## Σ3 (111) twin boundary in molybdenum
LDA (CP2K, unrelaxed, basis: double-ζ polarised, grid ry: 600, mesh ang: 30, reach ang: 12, transmission mesh ang: 130) results
GB resistance-area product (RA): 0.809 fΩ m²

## Cu Σ5(310) GB (C_i at site 1, O_Cu at the expanded site, Cu vacancy at the compressed site)
r²SCAN (VASP, on a learned potential's structure, cutoff ev: 450, mesh ang: 32) results
per-defect segregation energy: -0.89 eV

## Sn for Si in plane 3 (site 1, with 1 Ge and 3 Si as neighbours) at a contact of amorphous Ti0.50(Si,Ge)0.50 on Si0.5Ge0.5, sample 13
r²SCAN (our DFT code, on VASP's structure) results
ΔE_seg (bulk reference): 0.05 eV
electron Schottky barrier shift ΔφBn: 0.058 eV

## oxygen on a monolayer of Rh on Ru on Au(111) at +1% strain
the mean of r²SCAN and BEEF-vdW results
adsorption energy ΔE_O at θ = 1/4 ML: -2.41 eV
incremental adsorption energy of O from 1/4 to 1/2 ML coverage: -1.56 eV
differential adsorption energy of oxygen on going from 1/2 to 1 monolayer: -1.06 eV

## oxygen chemisorbed on a one-atom-thick gold overlayer on the (111) face of silver at -2 percent strain
the mean of r²SCAN and BEEF-vdW results
adsorption energy ΔE_O at θ = 1/4 ML: 0.35 eV
work function change at 1/4 ML: 0.88 eV
energy to exchange the top two layers with adsorbed oxygen: -0.16 eV/atom

## Cu Σ27(115) GB with C segregated to both interstitial position 1 and the large-volume substitutional site
r²SCAN (our DFT code, on a learned potential's structure) results
GB resistance-area product (RA): 0.756 fΩ m²

## Si jump around site 17 (Si-O-Si bond angles of 142° and 165°) along O-Si⁴⁺-O in Si(001)/SiO2 interface model A
HSE06 (VASP, on relaxed structures) results
migration energy: 0.31 eV

## Co Σ11(113) grain boundary with P substituted at the tight site
r²SCAN (our DFT code, mesh ang: 32) results
per-defect segregation energy: -0.23 eV
GB energy: 0.21 J/m²